DFT results

Crystal, Case, Method, Remark, Result
"Zn and Mo co-doped wurtzite GaN (6.25% and 2.08% of cation sites, respectively)", "stress-free, single Ga44Zn3MoN48 special quasirandom structure, lowest-barrier path found without constraints for polarization reversal in 48 formula units", DFT (PBEsol), not checked against measurements, barrier height for polarization switching 103.4 meV per formula unit
"Y–Ce co-doped polar o-phase HfO2 (Pca2_1) with Y on 6.25% and Ce on 3.12% of cation sites, compensated by vacancies on 1.56% of O sites", "all stresses relaxed to zero, one SQS model Hf29Y2CeO63, homogeneous (not domain-wall) switching with polar and spacer layers swapped", HSE06 on r2SCAN+rVV10 geometries, "not checked against measurements; may be too low, as this method's own top may lie elsewhere; another path to the same state is lower", barrier height for polarization switching 51.2 meV per formula unit
polar o-phase ZrO2:Ge (12.5% of cations) with the Ge atoms clustered on neighbouring sites, "stress-free Zr28Ge4O64 supercell, uniform polarization switching with interchange of the polar and nonpolar layers", HSE06 on r2SCAN+rVV10 geometries, not checked against measurements, barrier height for polarization switching 15.9 meV per formula unit
wurtzite Al0.67Sc0.33N with Ga on 8.33% of the cation sites, "(0001) film at -2% biaxial strain, one quasi-random Al28Sc16Ga4N48 cell, uniform polarization reversal through the layered hexagonal structure", DFT (r2SCAN), not checked against measurements, "barrier height for polarization switching 401.4 meV per formula unit; ΔE(reversed − initial), same dopant site occupancy 1.5 meV per formula unit"
polar orthorhombic (Pca21) ZrO2 with Ce on 25% of the cation sites, "stress-free, one quasi-random Zr24Ce8O64 cell, lowest unconstrained path found for polarization reversal in 32 formula units", DFT (PBEsol), not checked against measurements; the polar phase is strongly distorted; its saddle is one of uniform reversal, barrier height for polarization switching 0.3 meV per formula unit
w-AlN:B with B at 8.33% of cation sites, "uniform switching path through layered-hexagonal, (0001) film, ε_biax = +3%, one quasirandom Al44B4N48 cell", DFT (r2SCAN), not checked against measurements, "barrier height for polarization switching 238.6 meV per formula unit; ΔE(reversed − initial), same dopant site occupancy 0.0 meV per formula unit"
Mg-doped polar orthorhombic Hf0.5Zr0.5O2 (Pca2₁) with Mg on 3.12% of cation sites and charge-compensating vacancies on 1.56% of O sites, "film orientation (001), biaxial strain -2%, one Zr16Hf15MgO63 SQS, switching path: uniform, polar ↔ spacer layer swap", DFT (PBEsol), not checked against measurements, "barrier height for polarization switching 58.2 meV per formula unit; ΔE(reversed − initial), same dopant site occupancy 24.7 meV per formula unit; Psp (half the switching charge along c) 56.3 μC/cm2"
"o-ZrO2 (Pca2₁, polar)", "(111) film biaxially strained by +3%, P reversal in 32 f.u., lowest path found, path unconstrained", DFT (PBEsol), not checked against measurements, barrier height for polarization switching 10.6 meV per formula unit
polar o-Hf0.5Zr0.5O2 with 6.25% of the cations replaced by Ge, "film orientation (111), biaxial strain -1%, one Hf15Zr15Ge2O64 SQS, switching path: uniform, polar ↔ spacer layer swap", r2SCAN+rVV10, not checked against measurements, "barrier height for polarization switching 30.0 meV per formula unit; ΔE(reversed − initial), same dopant site occupancy -0.1 meV per formula unit; Psp (half the switching charge along c) 46.7 μC/cm2; out-of-plane spontaneous polarization 27.6 μC/cm2"
"Ca and Hf co-doped wurtzite Al0.67Sc0.33N (2.08% and 2.08% of cation sites, respectively)", "zero stress, single Al30Sc16HfCaN48 SQS, homogeneous polarization switching via the nonpolar h-BN-like phase", DFT (PBEsol), not checked against measurements, "barrier height for polarization switching 49.1 meV per formula unit; ΔE(reversed − initial), same dopant site occupancy 7.3 meV per formula unit; Psp (half the switching charge along c) 104.3 μC/cm2"
wurtzite GaN with Ca on 4.17% of the cation sites and Nb on 2.08% of the cation sites, "stress-free, one quasi-random Ga45Ca2NbN48 cell, lowest unconstrained path found for polarization reversal in 48 formula units", DFT (PBEsol), not checked against measurements, barrier height for polarization switching 102.5 meV per formula unit
polar orthorhombic (Pca21) Hf0.5Zr0.5O2 with Gd on 3.12% of the cation sites and F on 1.56% of the anion sites, "stress-free, one quasi-random Zr16Hf15GdO63F cell, uniform polarization reversal with oxygen crossing the cation planes, through Pbcm", HSE06 on r2SCAN+rVV10 geometries, not checked against measurements, barrier height for polarization switching 175.7 meV per formula unit
polar orthorhombic (Pca21) Hf0.25Zr0.75O2 with uncompensated vacancies on 6.25% of the O sites, "stress-free, one quasi-random Zr24Hf8O60 cell, uniform polarization reversal with oxygen crossing the cation planes, through Pbcm", HSE06 on r2SCAN+rVV10 geometries, not checked against measurements, barrier height for polarization switching 143.7 meV per formula unit
polar orthorhombic (Pca21) Hf0.5Zr0.5O2 with Y on 6.25% of the cation sites and compensating vacancies on 1.56% of the O sites, "(001) film at -1% biaxial strain, one quasi-random Hf15Zr15Y2O63 cell, lowest unconstrained path found for polarization reversal in 32 formula units", r2SCAN+rVV10, not checked against measurements, barrier height for polarization switching 32.2 meV per formula unit
Zr-doped wurtzite AlN with Zr on 18.8% of cation sites and charge-compensating vacancies on 6.25% of cation sites, "stress-free, single Al36Zr9N48 special quasirandom structure, lowest-barrier path found without constraints for polarization reversal in 48 formula units", DFT (PBEsol), not checked against measurements, barrier height for polarization switching 56.8 meV per formula unit
Ga-doped polar orthorhombic Hf0.5Zr0.5O2 (Pca2₁) with Ga on 6.25% of cation sites and charge-compensating vacancies on 1.56% of O sites, "(001) film, 0% biaxial strain, Hf15Zr15Ga2O63 SQS cell, homogeneous polarization switching via the tetragonal phase", DFT (r2SCAN), not checked against measurements, "barrier height for polarization switching 44.1 meV per formula unit; ΔE(reversed − initial), same dopant site occupancy 33.7 meV per formula unit; Psp (half the switching charge along c) 42.7 μC/cm2"
Cd-doped polar orthorhombic Hf0.5Zr0.5O2 (Pca2₁) with Cd on 3.12% of cation sites and charge-compensating vacancies on 1.56% of O sites, "0 GPa, one Zr16Hf15CdO63 quasirandom supercell, spatially uniform +P to −P switching, cross-plane oxygen motion through Pbcm", DFT (LDA), not checked against measurements, "barrier height for polarization switching 148.5 meV per formula unit; ΔE(reversed − initial), same dopant site occupancy 0.6 meV per formula unit; Psp (half the switching charge along c) 65.2 μC/cm2"
polar orthorhombic (Pca21) HfO2 with Mg on 3.12% of the cation sites and compensating vacancies on 1.56% of the O sites, "(111) film at -2% biaxial strain, one quasi-random Hf31MgO63 cell, uniform polarization reversal with oxygen crossing the cation planes, through Pbcm", HSE06 on r2SCAN+rVV10 geometries, not checked against measurements, barrier height for polarization switching 170.7 meV per formula unit
Mg-doped polar orthorhombic ZrO2 (Pca2₁) with Mg on 3.12% of cation sites and charge-compensating vacancies on 1.56% of O sites, "(001) film, -2% biaxial strain, Zr31MgO63 SQS cell, homogeneous polarization switching via Pbcm with O crossing the cation planes", DFT (PBEsol), not checked against measurements, "barrier height for polarization switching 123.4 meV per formula unit; ΔE(reversed − initial), same dopant site occupancy -0.1 meV per formula unit; Psp (half the switching charge along c) 64.2 μC/cm2"
w-AlN:Sc with Sc at 25% of cation sites, "uniform switching path through layered-hexagonal, (0001) film, ε_biax = -2%, one quasirandom Al36Sc12N48 cell", HSE06 on r2SCAN+rVV10 geometries, not checked against measurements, barrier height for polarization switching 434.1 meV per formula unit
ZnO (wurtzite), "(0001) film biaxially strained by 0%, P reversal in 48 f.u., lowest path found, path unconstrained", DFT (r2SCAN), not checked against measurements, barrier height for polarization switching 63.7 meV per formula unit
wurtzite AlN with B on 12.5% of the cation sites, "stress-free, one quasi-random Al42B6N48 cell, uniform polarization reversal through the layered hexagonal structure", r2SCAN+rVV10, not checked against measurements, "barrier height for polarization switching 291.5 meV per formula unit; ΔE(reversed − initial), same dopant site occupancy 0.2 meV per formula unit"
polar orthorhombic (Pca21) ZrO2 with Co on 3.12% of the cation sites and compensating vacancies on 1.56% of the O sites, "stress-free, one quasi-random Zr31CoO63 cell, uniform polarization reversal with the polar and spacer layers swapping roles", r2SCAN+rVV10, not checked against measurements, "barrier height for polarization switching 41.6 meV per formula unit; ΔE(reversed − initial), same dopant site occupancy 20.2 meV per formula unit; Psp (half the switching charge along c) 50.2 μC/cm2"
polar Pca2₁ Hf0.5Zr0.5O2 with cation-site Nb and anion-site N fractions of 6.25% and 3.12% respectively, "0 GPa, one Hf15Zr15Nb2O62N2 quasirandom supercell, spatially uniform +P to −P switching, cross-plane oxygen motion through Pbcm", DFT (LDA), not checked against measurements, "barrier height for polarization switching 146.6 meV per formula unit; ΔE(reversed − initial), same dopant site occupancy 5.8 meV per formula unit; Psp (half the switching charge along c) 66.6 μC/cm2"
wurtzite AlN with In on 8.33% of the cation sites, "(0001) film at -3% biaxial strain, one quasi-random Al44In4N48 cell, lowest unconstrained path found for polarization reversal in 48 formula units", DFT (PBEsol), not checked against measurements, barrier height for polarization switching 102.8 meV per formula unit
"polar orthorhombic (Pca21) HfO2 with Al on 3.12% of the cation sites, Sc on 3.12% of the cation sites and compensating vacancies on 1.56% of the O sites", "stress-free, one quasi-random Hf30AlScO63 cell, uniform polarization reversal through the tetragonal structure", DFT (PBEsol), not checked against measurements, "barrier height for polarization switching 62.2 meV per formula unit; ΔE(reversed − initial), same dopant site occupancy 18.2 meV per formula unit; Psp (half the switching charge along c) 49.9 μC/cm2"
"polar orthorhombic (Pca21) HfO2 with Zr on 50% of the cation sites, with the dopants filling adjacent cation planes in turn, normal to the polar phase's b axis", "stress-free, Hf16Zr16O64 cell, uniform polarization reversal with the polar and spacer layers swapping roles", r2SCAN+rVV10, not checked against measurements; another path to the same state is lower, barrier height for polarization switching 98.9 meV per formula unit
polar orthorhombic (Pca21) HfO2 with Ce on 25% of the cation sites, "stress-free, one quasi-random Hf24Ce8O64 cell, uniform polarization reversal with the polar and spacer layers swapping roles", DFT (PBEsol), not checked against measurements, "barrier height for polarization switching 24.3 meV per formula unit; ΔE(reversed − initial), same dopant site occupancy 13.1 meV per formula unit; Psp (half the switching charge along c) 40.4 μC/cm2"
polar Pca2₁ phase of HfO2 with 12.5 cat.% Gd and 12.5 cat.% Nb, "stress-free, single Hf24Gd4Nb4O64 special quasirandom structure, lowest-barrier path found without constraints for polarization reversal in 32 formula units", HSE06 on r2SCAN+rVV10 geometries, not checked against measurements, barrier height for polarization switching 16.5 meV per formula unit
polar o-HfO2 with 6.25% of the cations replaced by Ce, "stress-free, single Hf30Ce2O64 special quasirandom structure, lowest-barrier path found without constraints for polarization reversal in 32 formula units", r2SCAN+rVV10, not checked against measurements, barrier height for polarization switching 56.9 meV per formula unit
polar Pca2₁ phase of Hf0.5Zr0.5O2 with 12.5 cat.% Y and 12.5 cat.% Ta, "all stresses relaxed to zero, one SQS model Hf12Zr12Y4Ta4O64, homogeneous (not domain-wall) switching with polar and spacer layers swapped", DFT (PBEsol), not checked against measurements; another path to the same state is lower, barrier height for polarization switching 73.4 meV per formula unit
w-GaN:Sc with Sc at 33.3% of cation sites, "uniform switching path through layered-hexagonal, (0001) film, ε_biax = +3%, one quasirandom Ga32Sc16N48 cell", HSE06 on r2SCAN+rVV10 geometries, not checked against measurements, barrier height for polarization switching 186.2 meV per formula unit